Simulation summary

## amorphous InGaZnO4 of low density (4.75 g/cm³), In atom (bonded to 4 O at 2.03 to 2.08 Å), defect-free, quenched sample 6
HSE06 on r2SCAN geometries results
remark: such values missed their lab check, which had only other elements; a learned potential made the glass; the sign means little, as η is near 1
indium-115 quadrupolar coupling C_Q: -107 MHz